Simulation summary

- CaThBr6 (space group C2/m): HSE06+D3(BJ) volume 34.2 Å^3/atom
- O2V (space group Fm-3m): DFT-r2SCAN (remark: without LO-TO splitting) maximum zone-center phonon frequency (no LO-TO splitting) 576 cm^-1 [measured: O2V (low-temperature phase, P21/c): highest zone-centre phonon = 710 cm⁻¹ (infrared-active, E perpendicular to a_m, infrared spectroscopy)]
- AgHg2GaS4 (space group I-42m): DFT (LDA) G_H 18.83 GPa, VRH-averaged elastic modulus E 51.91 GPa, elastic tensor component C11 87.28 GPa, elastic tensor component C12 65.35 GPa, elastic tensor component C13 63.38 GPa, elastic tensor component C33 82.88 GPa
- CuInNbNi (space group F-43m): BLYP near-Fermi-level density of states (DOS, window half-width ≈ 0.2 eV) 0.630 states/eV per atom, ⟨v_F⟩ 3.280 10⁵ m/s, G_H 41.28 GPa, VRH-averaged elastic modulus E 113.4 GPa, elastic tensor component C11 176.8 GPa, elastic tensor component C12 135.1 GPa
- ClGaS (space group P2_1/m), on the lattice of AlSCl: HSE06+D3 (remark: without LO-TO splitting) maximum zone-center phonon frequency (no LO-TO splitting) 445 cm^-1
- BaCs2H4 (space group I4/mmm): DFT-PBEsol theoretical minimum vertical band gap 2.228 eV
- Mg2Nb2S7 (space group C2/m): PET-OMat-S (machine-learned potential) E_form -0.90 eV per atom
- O4Pb2V (space group I4/mmm), on the lattice of Ba2VO4: DFT-PBEsol net spin moment 0.13 μ_B/atom
- CaHfSb (space group P4/nmm): PET-OMat-S (machine-learned potential) (remark: without LO-TO splitting) maximum zone-center phonon frequency (no LO-TO splitting) 189 cm^-1
- Mg2NbPb (space group C2/m): SevenNet-0 (machine-learned potential) volume 21.3 Å^3/atom
- Ni4SnSiO8 (space group F-43m), at 2 GPa: SevenNet-l3i5 (machine-learned potential) wavenumber of the lowest-lying optical phonon at the Brillouin zone centre (negative if imaginary) 123.1 cm^-1
- C3Ge4Sn5 (space group Cm): DFT-PBEsol (remark: doubtful) near-Fermi-level density of states (DOS, window half-width ≈ 0.4 eV) 0.305 states/eV per atom
- RuW (space group Pm-3m), on the lattice of TiRu: DFT-HSE06 theoretical band gap E_g 0.00 eV [measured: unstrained RuW (phase not stated): band gap = 0 eV (a metal, no gap)]
- BiNY2 (space group P4/nmm), +2% biaxial strain in the (110) plane, other dimensions held: r2SCAN+SOC near-Fermi-level density of states (DOS, window half-width ≈ 0.2 eV) 0.066 states/eV per atom, strain-induced change in total energy 10.48 meV per atom, average in-plane stress (tensile positive) 3.400 GPa
- ordered Cs0.5K0.5CdAs0.75P0.25 (space group Cm): TM (remark: doubtful: the gap is so narrow that the bands may be crossed or inverted) theoretical band gap E_g 0.07 eV
- ordered SrCuGe0.5Si0.5 (space group P4mm): DFT-PBEsol E_form -0.39 eV per atom